Relaxed structures from a DFT study of interstitial H near the interface of Al2O3 on 4H-SiC(0001)

They can include metastable forms and reference structures, such as a clean host or a free molecule. Learned potentials proposed many of the starting structures, and made any amorphous part.

A periodic cell (Al50C75H5O81Si75, charge +1), relaxed in r2SCAN:
286
Lattice="11.0974 0 0 -0.4268 11.0892 0 0.2194 0.2714 24.2736" pbc="T T T"
C 8.189 0.797 0.12
C 7.333 3.758 0.193
C 4.303 4.46 0.172
C 6.494 6.682 0.216
C 0.454 8.216 0.186
C 5.579 9.646 0.224
C 0.092 0.127 0.333
C 5.192 1.534 0.317
C 10.339 3.064 0.289
C 8.686 8.948 0.266
C 2.248 2.344 0.371
C 1.346 5.286 0.39
C 9.478 5.997 0.376
C 3.458 7.562 0.355
C 2.607 10.49 0.405
Si 6.489 0.278 0.814
Si 8.571 2.514 0.82
Si 5.62 3.287 0.839
Si 4.755 6.208 0.785
Si 6.893 8.428 0.801
Si 7.731 5.458 0.893
Si 1.732 7.052 0.909
Si 0.89 9.896 0.926
Si 9.011 10.707 0.863
Si 3.537 1.094 1.027
Si 0.503 1.846 0.979
Si 2.676 4.078 0.99
Si 10.752 4.776 1.019
Si 9.931 7.728 0.982
Si 3.944 9.235 0.995
C 6.482 0.319 2.736
C 8.61 2.536 2.733
C 4.751 6.247 2.719
C 6.919 8.457 2.72
C 0.514 1.83 2.824
C 5.618 3.289 2.751
C 2.632 4.048 2.84
C 10.728 4.76 2.848
C 7.746 5.49 2.776
C 1.765 7 2.799
C 9.892 7.723 2.832
C 3.907 9.233 2.844
C 0.917 9.941 2.803
C 9.043 10.69 2.758
C 3.49 1.091 2.861
Si 9.876 1.319 3.416
Si 6.898 2.046 3.381
Si 9.006 4.254 3.428
Si 6.031 5.014 3.395
Si 3.063 5.781 3.428
Si 8.169 7.221 3.41
Si 5.202 7.966 3.388
Si 10.306 9.456 3.436
Si 7.327 10.182 3.386
Si 1.779 0.574 3.451
Si 3.929 2.818 3.453
Si 0.932 3.545 3.473
Si 0.072 6.5 3.463
Si 2.201 8.715 3.451
Si 4.363 10.939 3.45
C 1.772 0.57 5.325
C 9.88 1.317 5.304
C 6.893 2.048 5.284
C 3.913 2.801 5.33
C 0.923 3.533 5.339
C 9.021 4.262 5.312
C 6.034 5.013 5.291
C 3.056 5.76 5.316
C 0.066 6.485 5.334
C 8.17 7.224 5.3
C 5.192 7.962 5.288
C 2.198 8.705 5.33
C 10.306 9.451 5.315
C 7.322 10.178 5.284
C 4.341 10.929 5.325
Si 6.475 0.322 5.93
Si 3.483 1.068 5.945
Si 0.491 1.801 5.947
Si 8.59 2.54 5.936
Si 5.625 3.289 5.933
Si 7.74 5.5 5.932
Si 4.765 6.244 5.938
Si 9.875 7.721 5.939
Si 6.892 8.456 5.93
Si 3.913 9.195 5.942
Si 9.022 10.677 5.932
Si 2.633 4.033 5.953
Si 10.729 4.759 5.954
Si 1.774 6.979 5.959
Si 0.917 9.932 5.952
C 6.461 0.313 7.809
C 3.476 1.06 7.818
C 0.491 1.793 7.823
C 8.584 2.536 7.821
C 5.623 3.285 7.816
C 2.627 4.019 7.832
C 10.727 4.751 7.829
C 7.746 5.5 7.812
C 4.76 6.237 7.822
C 1.769 6.964 7.837
C 9.875 7.719 7.811
C 6.884 8.452 7.814
C 3.904 9.19 7.829
C 0.918 9.921 7.826
C 9.019 10.675 7.811
Si 8.154 0.804 8.447
Si 5.189 1.555 8.434
Si 10.295 3.017 8.443
Si 8.588 8.945 8.448
Si 10.734 11.149 8.446
Si 2.202 2.29 8.454
Si 7.322 3.791 8.469
Si 4.339 4.511 8.454
Si 1.337 5.237 8.469
Si 9.449 5.998 8.456
Si 6.469 6.724 8.464
Si 3.477 7.464 8.466
Si 0.483 8.193 8.46
Si 5.611 9.68 8.471
Si 2.622 10.425 8.458
C 8.132 0.792 10.339
C 5.182 1.56 10.301
C 10.281 2.996 10.317
C 4.334 4.498 10.348
C 9.462 6.006 10.326
C 6.47 6.714 10.346
C 0.487 8.176 10.349
C 8.58 8.946 10.321
C 10.735 11.13 10.327
C 2.203 2.286 10.357
C 7.327 3.801 10.387
C 1.329 5.212 10.37
C 3.463 7.454 10.361
C 5.597 9.673 10.377
C 2.617 10.429 10.354
Si 3.49 1.066 10.949
Si 0.481 1.774 10.912
Si 8.571 2.51 10.9
Si 5.621 3.271 10.939
Si 2.627 4.007 10.946
Si 9.006 10.661 10.912
Si 6.418 0.315 10.983
Si 10.691 4.729 10.959
Si 7.785 5.549 11.04
Si 4.769 6.23 10.96
Si 1.753 6.929 10.961
Si 9.862 7.727 10.962
Si 6.879 8.433 11.005
Si 3.888 9.177 10.964
Si 0.916 9.895 10.956
H 0.501 1.736 12.39
O 10.565 4.628 12.541
H 4.737 6.2 12.451
O 9.08 10.723 12.548
O 6.209 0.412 12.624
O 3.619 1.136 12.625
O 8.47 2.429 12.564
O 5.592 3.163 12.612
O 2.762 3.994 12.623
O 1.814 6.872 12.619
O 9.745 7.888 12.614
O 6.907 8.296 12.602
O 3.779 9.274 12.612
O 0.905 9.707 12.602
O 7.981 5.708 12.669
Al 4.266 10.848 13.495
Al 3.985 2.839 13.557
Al 8.098 7.407 13.551
Al 6.892 2.277 13.705
Al 9.339 4.04 13.664
Al 2.009 8.461 13.652
Al 10.143 9.417 13.677
Al 9.567 1.018 13.773
Al 2.545 5.365 13.921
O 10.317 2.585 14.209
O 10.473 11.088 14.431
O 7.956 0.992 14.6
O 5.068 1.825 14.634
O 7.702 3.71 14.558
O 8.678 8.892 14.604
O 2.717 10.098 14.603
O 3.908 4.309 14.72
O 2.883 7.027 14.695
O 0.458 8.719 14.728
Al 1.1 11.003 14.835
O 2.042 1.629 14.879
O 1.247 4.502 14.949
O 9.706 5.192 15.041
Al 0.718 2.746 15.096
O 5.173 10.369 15.102
O 7.602 6.794 15.229
Al 7.876 5.085 15.683
Al 6.66 11.151 15.759
Al 0.092 5.452 15.918
Al 3.837 9.536 16.021
Al 8.117 8.37 16.195
Al 4.691 1.33 16.282
Al 4.417 4.304 16.396
Al 2.822 7.085 16.443
Al 0.344 8.572 16.529
O 0.936 6.84 16.569
O 0.622 10.587 16.593
O 11.042 2.305 16.716
O 6.198 4.323 16.685
O 4.513 7.947 16.789
O 2.288 8.787 16.814
O 6.365 1.34 16.883
O 7.349 10 16.888
O 3.512 11.006 17.044
O 9.684 8.456 17.114
O 3.987 2.709 17.179
O 3.225 5.447 17.2
O 8.781 4.954 17.312
Al 0.305 0.819 17.563
Al 6.887 2.92 17.631
O 0.267 4.66 17.567
Al 10.006 3.49 17.748
O 7.249 7.435 17.672
Al 1.971 10.319 17.833
O 8.549 2.472 17.99
Al 5.603 7.791 18.165
Al 1.837 5.029 18.279
Al 8.557 6.409 18.278
O 1.904 0.91 18.431
O 0.543 9.026 18.618
Al 7.059 10.33 18.647
O 9.735 11.187 18.6
Al 3.235 2.057 18.666
Al 9.838 9.028 18.942
O 5.511 9.472 18.89
O 2.261 3.485 19.188
O 6.209 3.469 19.258
O 9.767 7.173 19.326
O 2.83 9.612 19.255
Al 9.161 1.406 19.427
O 10.494 2.726 19.38
O 1.749 6.371 19.449
O 4.576 1.158 19.546
O 5.202 6.535 19.505
O 7.359 0.805 19.552
Al 1.775 8.201 19.564
O 8.116 9.3 19.557
O 7.947 5.6 19.727
Al 4.276 10.465 19.683
Al 6.311 5.113 19.947
Al 0.891 2.952 20.234
Al 5.977 2.115 20.438
Al 9.226 6.359 20.807
O 10.106 9.451 20.891
O 1.344 1.399 21.025
Al 4.312 6.978 21.053
O 2.687 7.8 21.091
O 9.635 0.869 21.204
O 0.742 4.431 21.169
Al 1.804 5.96 21.297
Al 8.378 9.233 21.357
O 4.308 10.109 21.41
Al 10.796 11.084 21.395
O 4.839 2.892 21.546
O 3.541 5.45 21.557
O 7.412 2.36 21.717
O 10.95 6.838 21.73
O 8.207 7.471 21.727
O 1.124 9.73 21.727
O 6.453 5.182 21.786
O 5.629 7.862 21.824
O 9.197 4.845 21.96
O 7.101 10.339 21.975
Al 2.798 9.432 22.188
Al 8.262 0.889 22.367
Al 7.657 3.974 22.48
Al 10.852 5.112 22.512
Al -0.101 8.573 22.495
Al 2.127 1.242 22.607
Al 4.086 4.041 22.572
Al 6.812 6.797 22.556
Al 5.57 9.555 22.551
O 0.5 0.655 23.148
O 2.667 2.828 23.133
O 9.352 9.283 23.108
O 1.366 5.491 23.209
O 2.788 11.032 23.185
O 3.644 8.313 23.254
H 5.318 1.792 23.496
H 10.616 3.145 23.471
H 9.572 6.441 23.578

A periodic cell (Al50C75H5O81Si75, charge -1), relaxed in r2SCAN:
286
Lattice="11.0974 0 0 -0.4268 11.0892 0 0.2194 0.2714 24.2736" pbc="T T T"
C 8.188 0.813 0.122
C 4.291 4.484 0.122
C 0.47 8.265 0.128
C 10.346 3.148 0.229
C 6.487 6.723 0.198
C 8.704 8.981 0.209
C 5.575 9.667 0.215
C 0.095 0.172 0.278
C 5.189 1.56 0.314
C 2.266 2.364 0.284
C 7.327 3.765 0.256
C 3.452 7.599 0.306
C 1.307 5.308 0.405
C 9.469 6.024 0.413
C 2.619 10.522 0.45
Si 4.748 6.24 0.732
Si 6.487 0.297 0.801
Si 0.486 1.922 0.845
Si 8.622 2.555 0.793
Si 5.609 3.316 0.829
Si 6.898 8.461 0.77
Si 2.661 4.1 0.934
Si 7.732 5.495 0.876
Si 1.723 7.08 0.856
Si 9.935 7.754 0.927
Si 0.88 9.939 0.892
Si 9.02 10.735 0.852
Si 3.524 1.136 1.017
Si 3.944 9.259 0.991
Si 10.72 4.8 1.068
C 6.474 0.347 2.733
C 8.615 2.56 2.731
C 5.605 3.319 2.75
C 4.741 6.274 2.694
C 6.92 8.485 2.71
C 0.513 1.852 2.752
C 2.627 4.065 2.81
C 7.738 5.521 2.776
C 1.763 7.03 2.772
C 9.895 7.758 2.807
C 3.906 9.256 2.845
C 0.907 9.969 2.784
C 9.033 10.711 2.752
C 3.488 1.126 2.859
C 10.723 4.793 2.894
Si 1.768 0.608 3.415
Si 9.884 1.348 3.386
Si 6.899 2.077 3.362
Si 3.92 2.849 3.443
Si 0.926 3.561 3.445
Si 9 4.282 3.426
Si 6.024 5.045 3.377
Si 3.053 5.804 3.394
Si 8.173 7.251 3.39
Si 5.2 7.99 3.369
Si 2.194 8.742 3.428
Si 10.301 9.482 3.419
Si 7.322 10.208 3.373
Si 4.356 10.968 3.437
Si 0.07 6.534 3.45
C 1.764 0.599 5.308
C 9.881 1.345 5.293
C 6.888 2.078 5.279
C 3.907 2.832 5.329
C 0.92 3.554 5.329
C 9.011 4.29 5.319
C 6.027 5.044 5.286
C 3.048 5.787 5.301
C 0.064 6.521 5.333
C 8.17 7.254 5.296
C 5.189 7.988 5.282
C 2.192 8.734 5.321
C 10.302 9.478 5.309
C 7.318 10.207 5.281
C 4.336 10.958 5.32
Si 6.47 0.352 5.919
Si 3.475 1.098 5.931
Si 0.487 1.827 5.936
Si 8.586 2.567 5.927
Si 5.62 3.32 5.924
Si 2.626 4.062 5.943
Si 10.726 4.788 5.941
Si 7.735 5.531 5.927
Si 4.756 6.272 5.927
Si 9.872 7.752 5.934
Si 6.889 8.484 5.921
Si 3.909 9.223 5.929
Si 0.911 9.963 5.938
Si 9.02 10.707 5.921
Si 1.77 7.009 5.95
C 6.457 0.344 7.805
C 3.469 1.09 7.813
C 0.486 1.821 7.821
C 8.58 2.564 7.821
C 5.618 3.317 7.815
C 2.62 4.052 7.832
C 10.723 4.782 7.829
C 7.74 5.531 7.817
C 4.752 6.268 7.821
C 1.765 6.995 7.84
C 9.87 7.748 7.815
C 6.88 8.483 7.814
C 3.9 9.22 7.826
C 0.913 9.95 7.821
C 9.017 10.702 7.81
Si 8.152 0.832 8.443
Si 5.184 1.586 8.427
Si 2.196 2.321 8.448
Si 10.292 3.049 8.44
Si 10.731 11.177 8.447
Si 7.316 3.82 8.472
Si 4.333 4.541 8.454
Si 1.329 5.269 8.474
Si 9.444 6.029 8.461
Si 6.462 6.755 8.463
Si 3.472 7.496 8.468
Si 0.477 8.225 8.464
Si 8.585 8.974 8.45
Si 5.606 9.712 8.468
Si 2.616 10.454 8.454
C 8.133 0.818 10.337
C 5.176 1.591 10.296
C 10.279 3.028 10.32
C 9.453 6.037 10.341
C 6.461 6.749 10.347
C 8.576 8.973 10.329
C 10.734 11.157 10.336
C 2.197 2.319 10.353
C 7.32 3.829 10.401
C 4.328 4.529 10.354
C 1.318 5.245 10.386
C 3.458 7.492 10.37
C 0.478 8.21 10.359
C 5.596 9.71 10.38
C 2.612 10.458 10.351
Si 3.483 1.093 10.942
Si 0.478 1.804 10.913
Si 8.572 2.534 10.902
Si 9.006 10.685 10.925
Si 6.417 0.353 10.98
Si 5.611 3.298 10.953
Si 2.62 4.039 10.954
Si 10.676 4.759 10.98
Si 4.761 6.264 10.964
Si 1.747 6.967 10.976
Si 9.856 7.759 10.987
Si 6.874 8.466 11.012
Si 3.888 9.221 10.978
Si 0.918 9.923 10.98
Si 7.772 5.584 11.054
H 0.498 1.771 12.392
H 4.735 6.231 12.455
O 6.225 0.489 12.627
O 3.6 1.165 12.607
O 8.486 2.419 12.561
O 5.575 3.171 12.628
O 2.753 4.019 12.631
O 10.518 4.651 12.565
O 1.8 6.92 12.63
O 9.738 7.914 12.642
O 6.9 8.339 12.61
O 3.799 9.336 12.62
O 0.93 9.732 12.625
O 9.081 10.73 12.562
O 7.937 5.762 12.68
Al 3.958 2.831 13.571
Al 8.048 7.426 13.595
Al 4.273 10.919 13.557
Al 6.902 2.222 13.662
Al 9.346 4.03 13.727
Al 2.031 8.493 13.687
Al 9.572 1.014 13.792
Al 10.105 9.404 13.759
Al 2.537 5.37 13.959
O 10.321 2.58 14.238
O 7.692 3.681 14.532
O 10.436 11.072 14.486
O 7.964 0.97 14.593
O 4.986 1.73 14.617
O 2.75 10.108 14.637
O 2.883 7.035 14.703
O 8.652 8.844 14.673
O 3.868 4.284 14.751
O 0.491 8.809 14.804
O 2.006 1.59 14.87
O 1.216 4.513 14.949
Al 1.074 10.943 14.873
Al 0.729 2.746 15.118
O 9.66 5.171 15.139
O 5.244 10.325 15.082
O 7.536 6.772 15.26
Al 7.751 5.056 15.682
Al 6.699 11.125 15.784
Al 0.085 5.478 15.945
Al 3.923 9.522 16.036
Al 4.732 1.378 16.331
Al 8.071 8.293 16.303
Al 4.385 4.336 16.437
Al 2.86 7.121 16.467
O 6.162 4.308 16.572
O 0.984 6.849 16.552
O 4.558 7.918 16.727
Al 0.369 8.568 16.661
O 0.633 10.622 16.678
O 6.419 1.378 16.816
O 11.105 2.354 16.751
O 2.351 8.836 16.881
O 7.39 9.988 16.928
O 3.615 11.01 17.048
O 9.676 8.395 17.13
O 4.016 2.744 17.223
O 3.186 5.471 17.23
O 8.521 4.725 17.371
Al 7.068 2.958 17.503
Al 0.434 0.917 17.62
O 0.18 4.723 17.583
Al 9.973 3.486 17.747
O 8.67 2.24 17.842
O 7.122 7.364 17.797
Al 2.067 10.432 17.807
Al 1.761 5.133 18.339
Al 5.344 7.687 18.34
O 2.028 1.053 18.374
Al 8.206 6.121 18.478
O 0.531 8.762 18.581
Al 7.07 10.244 18.692
Al 3.302 2.188 18.761
O 5.492 9.516 18.896
O 10.558 0.319 18.974
Al 9.877 8.571 18.976
O 6.391 3.263 19.109
O 2.205 3.558 19.184
O 9.595 6.85 19.312
O 10.341 2.912 19.444
O 3.72 7.778 19.425
O 2.539 9.953 19.423
Al 9.158 1.46 19.466
O 5.414 6.091 19.499
Al 1.952 8.174 19.548
O 8.258 9.304 19.539
O 7.427 0.751 19.564
O 4.583 1.156 19.638
O 1.576 6.346 19.587
Al 4.191 10.407 19.717
O 7.918 5.228 19.949
Al 0.805 3.074 20.201
Al 6.224 4.694 20.194
Al 6.066 2.015 20.317
Al 4.364 6.832 20.743
Al 10.746 11.08 20.732
O 10.245 9.277 20.818
Al 9.249 6.128 20.947
O 1.12 1.584 21.055
O 4.931 3.399 21.102
O 9.599 0.789 21.249
O 0.674 4.396 21.261
Al 1.442 6.096 21.433
O 1.761 8.12 21.413
Al 8.44 9.156 21.378
O 4.203 10.08 21.429
O 3.332 5.67 21.61
O 8.173 7.392 21.668
O 5.542 7.756 21.741
O 7.279 2.256 21.774
O 10.786 6.775 21.758
O 0.997 10.483 21.901
O 6.473 5.117 21.998
O 7.056 10.209 21.96
O 9.213 4.632 22.089
Al 2.625 9.528 22.215
Al -0.009 8.51 22.326
Al 8.205 0.77 22.374
Al 4.031 4.201 22.439
Al 2.046 1.06 22.471
Al 6.775 6.783 22.524
Al 5.442 9.423 22.541
Al 7.655 3.891 22.578
Al 10.845 4.404 22.771
O 2.717 2.695 23.028
O 9.368 9.273 23.051
O 3.677 8.463 23.228
O 1.23 5.414 23.263
O 2.841 11.074 23.264
H 11.199 0.353 23.478
H 5.309 1.807 23.495
H 9.733 6.349 23.598

A periodic cell (Al50C75H5O81Si75, charge -1), relaxed in r2SCAN:
286
Lattice="11.0974 0 0 -0.4268 11.0892 0 0.2194 0.2714 24.2736" pbc="T T T"
C 8.163 0.832 0.134
C 10.331 3.159 0.241
C 7.31 3.788 0.233
C 4.278 4.518 0.171
C 6.453 6.729 0.163
C 0.426 8.283 0.162
C 8.656 8.985 0.239
C 5.561 9.698 0.219
C 0.042 0.187 0.305
C 5.169 1.591 0.338
C 3.429 7.635 0.33
C 2.584 10.591 0.341
C 2.217 2.43 0.373
C 1.288 5.337 0.401
C 9.448 6.046 0.415
Si 6.468 0.322 0.817
Si 8.606 2.572 0.793
Si 4.726 6.272 0.752
Si 6.867 8.475 0.769
Si 0.855 9.988 0.849
Si 0.461 1.919 0.873
Si 5.599 3.342 0.85
Si 7.711 5.518 0.863
Si 1.691 7.112 0.858
Si 9.001 10.749 0.854
Si 3.485 1.173 1.012
Si 2.636 4.146 0.994
Si 9.906 7.77 0.955
Si 3.907 9.314 0.956
Si 10.701 4.821 1.064
C 6.461 0.37 2.742
C 8.597 2.583 2.73
C 4.725 6.304 2.704
C 6.898 8.501 2.708
C 0.491 1.877 2.776
C 5.594 3.344 2.761
C 2.612 4.103 2.849
C 7.72 5.543 2.768
C 1.748 7.054 2.774
C 9.876 7.778 2.823
C 3.885 9.296 2.825
C 0.903 9.999 2.762
C 9.015 10.73 2.756
C 3.469 1.146 2.854
C 10.71 4.816 2.892
Si 1.75 0.63 3.417
Si 9.867 1.367 3.392
Si 6.887 2.099 3.368
Si 3.905 2.872 3.448
Si 8.986 4.305 3.422
Si 6.01 5.072 3.382
Si 3.039 5.838 3.412
Si 8.154 7.272 3.393
Si 5.178 8.024 3.363
Si 2.179 8.774 3.417
Si 10.294 9.508 3.41
Si 7.309 10.227 3.374
Si 4.339 10.995 3.436
Si 0.906 3.583 3.459
Si 0.056 6.556 3.454
C 1.755 0.62 5.31
C 9.868 1.365 5.297
C 6.879 2.099 5.281
C 3.897 2.851 5.331
C 0.908 3.575 5.339
C 9.001 4.312 5.316
C 6.017 5.067 5.288
C 3.039 5.814 5.312
C 0.055 6.541 5.335
C 8.157 7.274 5.295
C 5.175 8.015 5.278
C 2.181 8.757 5.315
C 10.296 9.501 5.304
C 7.307 10.226 5.281
C 4.325 10.981 5.32
Si 6.46 0.372 5.917
Si 3.465 1.117 5.933
Si 0.477 1.847 5.939
Si 8.578 2.588 5.926
Si 5.611 3.34 5.924
Si 2.616 4.083 5.945
Si 10.716 4.809 5.943
Si 7.725 5.552 5.925
Si 4.747 6.298 5.927
Si 9.863 7.773 5.929
Si 6.877 8.505 5.918
Si 3.897 9.247 5.927
Si 0.904 9.984 5.936
Si 9.011 10.726 5.919
Si 1.76 7.034 5.952
C 6.453 0.363 7.802
C 3.464 1.108 7.816
C 0.482 1.837 7.824
C 8.576 2.583 7.818
C 5.613 3.335 7.814
C 2.615 4.069 7.834
C 10.717 4.8 7.829
C 7.736 5.55 7.813
C 4.747 6.288 7.819
C 1.758 7.015 7.84
C 9.864 7.767 7.81
C 6.874 8.5 7.808
C 3.894 9.24 7.824
C 0.908 9.97 7.821
C 9.012 10.719 7.808
Si 11.153 0.104 8.448
Si 8.149 0.85 8.439
Si 5.179 1.603 8.425
Si 10.288 3.065 8.439
Si 8.579 8.991 8.445
Si 2.192 2.339 8.452
Si 7.315 3.837 8.463
Si 4.329 4.561 8.45
Si 1.327 5.287 8.473
Si 9.44 6.047 8.456
Si 6.457 6.773 8.458
Si 3.467 7.515 8.464
Si 0.47 8.245 8.46
Si 5.604 9.73 8.46
Si 2.61 10.473 8.457
C 8.135 0.835 10.333
C 5.177 1.606 10.296
C 10.279 3.041 10.316
C 9.454 6.05 10.334
C 6.46 6.762 10.34
C 8.574 8.986 10.325
C 10.732 11.171 10.339
C 2.199 2.335 10.361
C 7.325 3.843 10.385
C 4.33 4.545 10.35
C 1.322 5.261 10.385
C 3.458 7.508 10.362
C 0.473 8.227 10.352
C 5.601 9.725 10.365
C 2.609 10.475 10.359
Si 0.477 1.818 10.915
Si 8.573 2.55 10.899
Si 5.622 3.316 10.934
Si 9.003 10.697 10.92
Si 6.422 0.365 10.97
Si 3.486 1.11 10.95
Si 2.625 4.056 10.955
Si 10.68 4.772 10.971
Si 7.771 5.595 11.04
Si 4.761 6.282 10.96
Si 1.744 6.988 10.966
Si 9.853 7.77 10.979
Si 6.873 8.477 11.008
Si 3.896 9.235 10.962
Si 0.913 9.934 10.987
H 0.501 1.781 12.392
H 4.735 6.25 12.45
O 6.237 0.487 12.618
O 3.626 1.184 12.626
O 8.484 2.442 12.561
O 5.61 3.198 12.607
O 2.783 4.026 12.637
O 10.535 4.65 12.554
O 1.779 6.948 12.613
O 9.728 7.913 12.634
O 6.898 8.338 12.606
O 3.85 9.352 12.597
O 0.912 9.729 12.633
O 9.068 10.733 12.558
O 7.933 5.758 12.664
Al 4.034 2.865 13.547
Al 4.29 10.893 13.505
Al 8.042 7.404 13.584
Al 6.907 2.249 13.686
Al 9.363 4.011 13.705
Al 1.967 8.444 13.707
Al 9.572 1 13.794
Al 10.084 9.391 13.75
Al 2.555 5.313 13.998
O 10.334 2.557 14.219
O 7.71 3.692 14.548
O 10.42 11.045 14.492
O 7.967 0.981 14.605
O 5.077 1.808 14.617
O 2.725 10.045 14.616
O 2.84 6.979 14.708
O 8.629 8.842 14.664
O 3.934 4.285 14.751
O 0.455 8.763 14.805
O 1.989 1.524 14.949
Al 1.054 10.893 14.89
O 1.251 4.436 14.975
O 9.72 5.151 15.091
O 5.205 10.391 15.087
Al 0.71 2.682 15.155
O 7.58 6.735 15.253
Al 7.866 5.034 15.717
Al 6.706 11.113 15.774
Al 0.116 5.416 15.959
Al 3.894 9.496 16.004
Al 4.738 1.299 16.275
Al 8.08 8.279 16.289
Al 4.445 4.291 16.439
Al 2.888 7.081 16.478
O 0.982 6.804 16.576
O 4.597 7.908 16.611
O 6.225 4.25 16.717
Al 0.358 8.518 16.66
O 0.591 10.552 16.685
O 10.984 2.26 16.756
O 6.406 1.305 16.884
O 2.346 8.788 16.865
O 7.405 9.987 16.912
O 3.564 10.974 17.025
O 9.674 8.384 17.149
O 4.046 2.684 17.169
O 3.234 5.415 17.215
O 8.722 4.85 17.346
Al 0.386 0.848 17.638
O 0.277 4.612 17.574
Al 6.92 2.85 17.68
O 7.166 7.351 17.747
Al 9.997 3.476 17.816
Al 2.028 10.358 17.816
O 8.582 2.378 18.065
O 1.995 0.994 18.348
Al 1.832 5.038 18.339
Al 5.371 7.661 18.251
Al 8.383 6.225 18.414
O 0.556 8.77 18.6
Al 3.309 2.089 18.666
Al 7.049 10.248 18.669
O 5.487 9.481 18.834
O 10.551 0.223 19.024
Al 9.882 8.674 19.006
O 3.712 7.645 19.115
O 2.309 3.482 19.196
O 6.187 3.284 19.327
O 9.686 6.943 19.349
O 2.572 9.885 19.42
O 4.602 1.089 19.525
O 10.5 2.779 19.456
O 5.483 6.204 19.513
Al 2.006 8.078 19.46
O 8.175 9.256 19.514
O 7.421 0.729 19.611
Al 9.204 1.425 19.564
O 1.573 6.251 19.559
Al 4.212 10.367 19.656
O 8.094 5.241 19.859
Al 6.431 4.889 20.048
Al 0.95 2.944 20.25
Al 5.985 1.913 20.457
Al 4.185 6.898 20.686
O 10.098 9.288 20.826
Al 10.857 11.004 20.849
Al 9.354 6.188 20.956
O 1.493 1.433 21.07
O 9.695 0.837 21.323
O 0.716 4.312 21.264
O 2.38 7.841 21.264
Al 8.352 9.106 21.348
Al 1.523 6.052 21.42
O 4.249 10.113 21.387
O 3.424 5.462 21.505
O 4.463 2.573 21.589
O 10.916 6.895 21.725
O 8.12 7.322 21.657
O 5.454 7.734 21.73
O 7.285 2.241 21.79
O 6.387 4.968 21.867
O 0.951 9.995 21.866
O 7.05 10.213 21.962
Al 2.993 1.544 22.122
O 9.252 4.674 22.084
Al 2.65 9.479 22.129
Al 8.243 0.754 22.407
Al 10.957 8.606 22.434
Al 6.676 6.717 22.477
Al 7.689 3.877 22.558
Al 4.005 4.152 22.566
Al 5.426 9.422 22.556
Al 10.89 4.338 22.774
O 9.285 9.238 23.072
O 2.826 11.161 23.124
O 2.627 2.927 23.171
O 1.237 5.422 23.25
O 3.699 8.575 23.284
H 0.25 0.477 23.484
H 5.346 1.845 23.518
H 9.727 6.363 23.601
